First-principles data

compound, space group, system, functional, remark, result
"indium zinc oxide (amorphous, 1 In per 1 Zn)", -, "O atom (bonded to 2 In and 2 Zn; 2.85 Å from the defect) at an O vacancy with one H 4.6 Å away (charge -1; as H on metal; the missing O was bonded to 3 In and 1 Zn; the metals nearest to the vacant site are In at 1.7 Å, In at 2.3 Å, In at 2.5 Å, In at 2.5 Å and Zn at 3.5 Å)", r2SCAN, "not checked against measurements; a learned potential made the glass; it may ionize in a larger cell; metals trap two of the electrons, and in HSE06 such forms are almost never as stable as charge +1; without the cell's charged background, about 0.2 eV higher per unit of positive charge; with the core hole its sign may differ", "initial-state O 1s core-level binding energy shift relative to the O average in the defect-free film 0.00 eV; O 1s BE shift (initial state only, same atom, defective minus pristine) 0.15 eV"
zinc-blende SiGe, F-43m, "point defect Ag_Si, an ordered alloy, charge 0, spin 1/2, about Cs symmetry, nucleus: Si with 4 Ge at 2.38 to 2.40 Å, 4.67 Å from the atom with the most spin, mean of 2 alike", DD-PBE0 on HSE06 geometries, not the lowest state that a search found; not HSE06's ground state; may be spin-contaminated; sensitive to the k-mesh, Voronoi spin population of the atom 0.031 electrons
gallium nitride GaN, -, "(B_Ga–Ga_i) defect complex, lowest-energy configuration for each charge state", HSE06, not checked against measurements, "relaxation volume (charge state +1, electron reservoir at the VBM) 14.1 Å³; defect relaxation volume in charge state +1 at EF = E_CBM 20.2 Å³; rate of change of the formation energy with equibiaxial tensile strain in (001), charge +1, Fermi level at the top of the valence band -337 meV/%; minimum ∂E_form/∂ε over orientations, uniaxial tension along [100] with lateral relaxation, charge state +1, Fermi level at Ev -144 meV/%; max. dE_f/dε over orientations (uniaxial stress ∥ [100], tensile ε > 0, q = +1, EF = E_VBM) -55 meV/%"
h-BN, -, "(Al_B–Si_B) defect complex, at the measured lattice, charge 0, spin 1/2, about C1 symmetry, nucleus: Si with 3 N at 1.68 to 1.71 Å, part of the defect and with the most spin", DD-PBE0 on HSE06 geometries, the isotropic part lacks core polarization, ²⁹Si isotropic hyperfine coupling constant -771 MHz; ²⁹Si dipolar hyperfine coupling T (A∥ = a_iso + 2T) -59.9 MHz
"indium gallium oxide (amorphous, 3 In per 1 Ga)", -, "O atom (bonded to 2 In and 1 Ga; 3.65 Å from the defect) at an O vacancy (charge +2; the missing O was bonded to 3 In; nearest metals In at 2.5 Å, In at 2.6 Å, In at 2.9 Å, Ga at 3.1 Å and In at 3.2 Å)", r2SCAN, "not checked against measurements; a learned potential made the glass; includes a lasting rearrangement of the glass; without the cell's charged background, about 0.2 eV higher per unit of positive charge; with the core hole its sign may differ", "initial-state O 1s core-level binding energy shift relative to the O average in the defect-free film 0.53 eV; O 1s BE shift (initial state only, same atom, defective minus pristine) 0.01 eV"
single adatom of Cl on a one-layer-thick WS2 sheet, -, -, r²SCAN+rVV10, -, "shortest distance to an S atom at the transition state of the lowest-barrier hop 3.04 Å; transition-state height above the clean surface's topmost atom, for the lowest-barrier hop 2.53 Å; q_Bader(TS), lowest-barrier hop -0.35 e; size of the adatom's Hirshfeld spin moment at the activated state of the easiest hop 0.53 μB"
gaseous ZnMe(OPh), -, name: methyl(phenoxo)zinc, G0W0@ωB97X-D3(BJ)//ωB97X-D3(BJ), not checked against measurements, "ionisation energy of occupied level 20, counted from the highest, degenerate levels grouped 22.8 eV; ionisation energy of occupied level 21, counted from the highest, degenerate levels grouped 23.3 eV; ionisation energy of occupied level 22, counted from the highest, degenerate levels grouped 25.9 eV; ionisation energy of occupied level 23, counted from the highest, degenerate levels grouped 30.5 eV"
C, Fd-3m, "Be on C's site next to Mg on C's site, in its lowest form at each charge", r2SCAN, -, "charge-state transition level (0/-) referenced to the VBM 1.83 eV; ∂(ε(0/-1) − E_VBM)/∂P 2 meV/GPa; pressure coefficient of the (0/-1) transition level relative to the conduction band, as depth below the CBM 4 meV/GPa"
SiO2/Si(001) stack (structure 2), -, Si atom (bonded to 4 O at 1.62 to 1.65 Å; 3.9 Å from the defect's centre; 2.3 Å into the amorphous SiO2 from the other interface) at interstitial H (charge +1; 5.4 Å into the amorphous SiO2 from the interface) in a stack, HSE06 ΔSCF, atoms' shifts narrowly missed their lab check; one small model of the interface; the frozen core made Si's shifts 12% too large in test molecules, XPS binding-energy shift of Si 2p from the same atom's defect-free value 0.63 eV
elementary step CH2C* → CH2* + C* on CoSi2(110) with mixed Co/Si termination, -, -, optB88-vdW//rev-vdW-DF2, not checked against measurements, reaction energy with each species adsorbed separately 0.23 eV
"indium gallium oxide (amorphous, 2 In per 1 Ga)", -, "O atom (bonded to 1 In and 2 Ga at 1.86 to 2.15 Å) (the higher in coupling of 2 such), quenched, defect-free, sample ID 4", r2SCAN, such values missed their lab check; a learned potential made the glass, ¹⁷O quadrupole coupling constant (C_Q) 6.28 MHz; asymmetry parameter of the nuclear quadrupole interaction 0.55
hydroxyl-covered monoclinic HfO2(-111) with OH densities of 2.3 nm⁻² (terminal) and 2.3 nm⁻² (bridging), -, "C atom (in C4H10Ga; bonded to 3 H and C; 2.0 Å above the adsorbate-free surface's top heavy atom) of the adsorbed product of the step O-H* + GaEt3 → O-GaEt2* + C2H6, adsorbed at a surface density of 0.76 × 10¹⁴ per cm²", r²SCAN on r²SCAN+rVV10 geometries, the product may have lower forms, "initial-state Bader charge of C (no core hole) 0.12 e; final-state Bader charge of C, including the core-hole charge -1.07 e; extra electrons in the adsorbate's Bader volumes with the core hole relative to the ground state (overestimate of charge transfer) 0.10"
"supported Pt_2 cluster on NH2- and NH-covered β-Si3N4(10-10) (4.5 and 4.5 per nm², respectively)", -, unreacted adsorbed state, PBEsol, the same calculation in r2SCAN+rVV10 missed its lab check; may include a change of the surface itself; an atom lies within the surface; a lower flat form between the capping groups may have been missed, energy of the heaped or upright form relative to the flat-lying form 0.03 eV
hafnium zirconium oxide HfZrO4, Pc, "(C_O–Y_Hf) defect complex, ordered phase of the alloy, minimum-energy defect configuration at each q", r2SCAN, the pair may not be bound; its two charges lie on unlike sites or axes; not checked against measurements, "charge-state transition level (-/2-) referenced to the VBM 2.56 eV; ∂(ε(-1/-2) − E_VBM)/∂P 18 meV/GPa; pressure coefficient of the (-1/-2) transition level relative to the conduction band, as depth below the CBM -5 meV/GPa"
the aqueous cleavage of the Si-O bond of Si(OSi(OH)3)2(OH)-OSi(OH)3 (a cluster model of SiO2) by H3PO4, -, "3 further explicit waters, etchant at 1 mol/L, associative path", PBE0-D3(BJ)/SMD//B3LYP-D4, this method missed its lab check, "overall free-energy barrier ΔG‡ (25 °C, largest climb from the reactants or any earlier minimum) 75.6 kJ mol⁻¹; log10(k_Eyring/s⁻¹) per bond at 25 °C with 1 mol/L etchant -0.4"
gas-phase abstraction Pt(CH3)2(cod) + Br → Pt(CH2)(CH3)(cod) + HBr, -, "cod: 1,5-cyclooctadiene", r²SCAN-D4//ωB97X-D3(BJ), the same calculation in ωB97M-V missed its lab check on activation energies; the saddle lies below the separated products, "enthalpy of activation at 298 K (doublet pathway, from separated reactants) -17.2 kJ mol⁻¹"